Simulation summary

Crystal; Space group; Case; Functional; Remark; Result
Cu2PbS2Te; Imm2, no. 44; -; DFT (r2SCAN); doubtful: it relaxed to a cell whose proportions differ from the given one's by over 8%; DOS within ~0.2 eV of E_F 0.772 states/eV per atom
TiPtS2Se2; P-3m1; on the lattice of TiSnS2Se2; rVV10; -; bulk modulus B 19 GPa
MnIr3Al2; P-3m1, no. 164; P = 10 GPa; DFT-PBEsol; -; (V − V_0)/V_0 -3.598 %
HfFePb2O6; Fm-3m, no. 225; -; DFT (LDA); doubtful: it includes the strain energy of another functional's geometry; ΔE_f -2.3 eV atom⁻¹
MnNi6Cu; P4/mmm, no. 123; -; vdW-DF-cx; -; "DOS within ~0.2 eV of E_F 1.262 states/eV per atom; spin polarization near E_F -27.66 %; highest spin magnetic moment among all atomic sites 3.106 Bohr magnetons"
Ir3Co4Ru; Cm, no. 8; -; PET-OMat-S (machine-learned potential); -; bulk modulus B 202 GPa
V4WRu; P4/mmm, no. 123; -; MACE-MPA-0 (machine-learned potential); -; "elastic constant C44 87.69 GPa; ν_VRH 0.337; polycrystalline P-wave velocity 6.401 km/s; v_t (polycrystal) 3.174 km/s; Debye temperature from elastic constants 440.2 K"
C2Cl4N3P; Cmcm; -3% uniaxial strain along [001]; r2SCAN+D3(BJ); -; theoretical E_g 4.0 eV
Sr4TaNbN2O6; Amm2; -; DFT (LDA); doubtful: it includes the strain energy of another functional's geometry; ΔE_f -2.9 eV atom⁻¹
Ni3AuInBi; P-6m2, no. 187; in the Ni3CuInBi lattice; hybrid DFT (HSE06); -; DOS within ~0.2 eV of E_F 0.297 states/eV per atom
LaFBr2; P63/mmc; -; DD-PBE0; -; theoretical E_g 6.0 eV
Ga4Al2As3Sb3; P3m1, no. 156; biaxially strained by -3% in the (0001) plane; MACE-MPA-0 (machine-learned potential); -; "E_strained − E_unstrained 17.79 meV atom⁻¹; mean biaxial stress (tension positive) -3.690 GPa"